HSE06 run on silica in P21/c, no. 14, +1.5% isotropic strain within the (100) plane finished: calculated band gap = 7.42 eV [measured: unstrained SiO2 (amorphous): band gap 8.9 eV (approximate)]
RS-DDH run on BaSrCa2Bi2O in I4mm finished: calculated band gap = 1.21 eV
HSE06 run on CaLaPd2As2 in P-3m1, no. 164, uniaxial strain ε = +3.6% along [11-20] finished: average volume per atom = 22.1 Å^3/atom
BEEF-vdW run on LaCuN in P42/mmc, no. 131 finished: heat of formation = -0.60 eV/atom
MS2 run on Sn2PbC in I-42d, no. 122 (remark: doubtful: it includes the strain energy of another functional's geometry) finished: heat of formation = 0.67 eV/atom
r2SCAN run on ordered ZrSe0.5S0.5 in Imma, no. 74 (remark: doubtful) finished: excess enthalpy over a mechanical mixture of P4/nmm ZrS and P4/nmm ZrSe = 24.61 meV per atom
r2SCAN run on BaAg2SiSe3S in Cm finished: calculated band gap = 0.91 eV
LAK run on β-silicon carbide, +2.25% [110]/[001] shear strain finished: ΔE vs. the undeformed cell = 4.125 meV per atom, shearing stress (τ) = 5.996 GPa